Computed values

Sc2Au4Zn3 [C2/m]; r2SCAN; Sc 3d partial density of states at the Fermi level per eV per Sc atom: 0.96; Au 5d partial density of states at the Fermi level per eV per Au atom: 0.077; Zn 3d partial density of states at the Fermi level per eV per Zn atom: 0.006
cubic Cu$_{3}$AlTe$_{4}$ [#215]; r2SCAN; Cu 3d partial density of states at the Fermi level per eV per Cu atom: 0.42; Al 3p partial density of states at the Fermi level per eV per Al atom: 0.018; Te 5s partial density of states at the Fermi level per eV per Te atom: 0.007; Te 5p partial density of states at the Fermi level per eV per Te atom: 0.91
orthorhombic Hf$_{3}$Se [#63]; r2SCAN; Hf 5d partial density of states at the Fermi level per eV per Hf atom: 0.66; Se 4p partial density of states at the Fermi level per eV per Se atom: 0.039
Ti2Mo2Rh [I4/mmm]; r2SCAN; Ti 3d partial density of states at the Fermi level per eV per Ti atom: 0.38; Mo 4d partial density of states at the Fermi level per eV per Mo atom: 0.20; Rh 4d partial density of states at the Fermi level per eV per Rh atom: 0.44
rhombohedral Rb$_{5}$GaAs$_{2}$ [#166]; r²SCAN+rVV10; Ga 4s partial density of states at the Fermi level per eV per Ga atom: 0.031; Ga 4p partial density of states at the Fermi level per eV per Ga atom: 0.19; As 4s partial density of states at the Fermi level per eV per As atom: 0.041; As 4p partial density of states at the Fermi level per eV per As atom: 0.072
Mg2Ni2Zn [P4/mbm]; r2SCAN; Ni 3d partial density of states at the Fermi level per eV per Ni atom: 0.81; Zn 3d partial density of states at the Fermi level per eV per Zn atom: 0.016
Ni3AgSb8 [R-3]; r2SCAN; Ni 3d partial density of states at the Fermi level per eV per Ni atom: 0.31; Ag 4d partial density of states at the Fermi level per eV per Ag atom: 0.073; Sb 5s partial density of states at the Fermi level per eV per Sb atom: 0.038; Sb 5p partial density of states at the Fermi level per eV per Sb atom: 0.28
orthorhombic CePS [#62]; r2SCAN; Ce 5d partial density of states at the Fermi level per eV per Ce atom: 0.027; Ce 4f partial density of states at the Fermi level per eV per Ce atom: 0.45; P 3p partial density of states at the Fermi level per eV per P atom: 0.011; S 3p partial density of states at the Fermi level per eV per S atom: 0.006